Computed values

compound; symmetry; case; method; result
Ga3As2Sb; P63mc, hexagonal; on the lattice of Al3As2Sb; r2SCAN; "mean distance to the nearest neighbour 2.496 Å; mean distance from the Ga site to its 4 nearest neighbours 2.533 Å"
TlSrRbCl6; P312, trigonal; on the lattice of CsSrTlCl6; r2SCAN; "mean distance to the nearest neighbour 2.754 Å; mean distance from the Rb site to its 6 nearest neighbours 3.473 Å"
InCuPd4; P3m1, trigonal; on the lattice of Ag4CuIn; PBEsol; "mean distance to the nearest neighbour 2.770 Å; mean distance from the Pd site to its 12 nearest neighbours 2.873 Å"
Sr2LiPO; P4/mmm, tetragonal; on the lattice of LiSr2AsO; HSE06; "mean distance to the nearest neighbour 2.496 Å; mean distance from the P site to its 12 nearest neighbours 3.363 Å"
YLi2RbCl6; R-3, rhombohedral; +1.8% shear strain between [0001] and [1-100]; HSE06; "mean distance to the nearest neighbour 2.621 Å; shortest distance from Cl to its first shell of neighbours 2.533 Å; longest distance from Cl to its first shell of neighbours 2.703 Å"
TaSi2 (tantalum disilicide); Fddd, orthorhombic; +4.5% shear strain between [100] and [001]; r2SCAN; "mean distance to the nearest neighbour 2.525 Å; shortest distance from Ta to its first shell of neighbours 2.579 Å; longest distance from Ta to its first shell of neighbours 3.323 Å"
AgCuSn; Cc; on the lattice of AgCuAl; PBEsol; "mean distance to the nearest neighbour 2.626 Å; mean distance from the Sn site to its 12 nearest neighbours 2.732 Å"
Al5P2As2Bi; R3m, rhombohedral; -1.5% biaxial strain in the (0001) plane, other dimensions held; r2SCAN; "mean distance to the nearest neighbour 2.417 Å; shortest distance from Al to its first shell of neighbours 2.351 Å; longest distance from Al to its first shell of neighbours 2.699 Å"
TiGe; Pnma, orthorhombic; on the lattice of ZrGe; r2SCAN; "mean distance to the nearest neighbour 2.708 Å; mean distance from the Ti site to its 7 nearest neighbours 2.834 Å"
CdI2-type vanadium diiodide; -; +3% uniaxial strain along [1-100], other dimensions held; HSE06+D3; "mean distance to the nearest neighbour 2.862 Å; shortest distance from V to its first shell of neighbours 2.862 Å; longest distance from V to its first shell of neighbours 2.888 Å"
ZnSnAs2 (zinc tin arsenide); I-42d, tetragonal; on the lattice of ZnSnP2; r2SCAN; "mean distance to the nearest neighbour 2.408 Å; mean distance from the As site to its 4 nearest neighbours 2.452 Å"
Ga4InPAs4; R3m, rhombohedral; +1.5% biaxial strain in the (0001) plane, other dimensions held; HSE06; "mean distance to the nearest neighbour 2.466 Å; shortest distance from P to its first shell of neighbours 2.382 Å; longest distance from P to its first shell of neighbours 2.477 Å"
Ca3As2P; P-62m, hexagonal; +1.5% uniaxial strain along [0001], other dimensions held; r2SCAN; "mean distance to the nearest neighbour 2.713 Å; shortest distance from As to its first shell of neighbours 2.549 Å; longest distance from As to its first shell of neighbours 2.549 Å"
MgCdGe2As4; I-4; +2% uniaxial strain along [100], other dimensions held; HSE06; "mean distance to the nearest neighbour 2.504 Å; shortest distance from Mg to its first shell of neighbours 2.637 Å; longest distance from Mg to its first shell of neighbours 2.639 Å"
InSr3O; Pm-3m, cubic; on the lattice of Ba3InO; r2SCAN; "mean distance to the nearest neighbour 2.980 Å; mean distance from the Sr site to its 2 nearest neighbours 2.752 Å"
Ga2ZnAu2; P-3m1, trigonal; on the lattice of Pt2ZnGa2; r2SCAN; "mean distance to the nearest neighbour 2.514 Å; mean distance from the Au site to its 11 nearest neighbours 2.736 Å"